| formula | system | functional | remark | result |
|---|---|---|---|---|
| clean (110) surface of molybdenum | reaction Si(NCO)4 → Si(NCO)3* + NCO* at a full inhibitor layer of butanethiol (bound by BuSH → C4H9S* + ½ H2; 5.9 per nm²), less one molecule per cell,, 1.54 nm² of surface per supercell | r2SCAN+rVV10 | the inhibitors move aside, over an unknown barrier | reacting Si-N distance at the transition state 2.35 Å; reacting N-Mo distance at the transition state 2.09 Å |
| methylated a-SiO2 (SiOCH model) with 2.8 Si-CH3 and 1.4 OH per nm² | reaction O-[C3H9Si]* + Si(NCO)4 → O-Si(NCO)3* + [C3H9Si]NCO at a full inhibitor layer of (dimethylamino)trimethylsilane (bound by SiMe3(NMe2) + H* → SiC3H9* + C2H7N; 0.7 per nm²), 1.45 nm² of surface per supercell | r2SCAN+rVV10 | one patch of a glass that a learned potential made; the slab may have a lower form | transition-state Si-N distance of the reacting pairs, shorter of the two 1.79 Å; longer reacting Si–N bond distance at the saddle point 2.04 Å; transition-state Si-O distance of the reacting pairs, shorter of the two 1.90 Å; longer reacting Si–O bond distance at the saddle point 2.13 Å |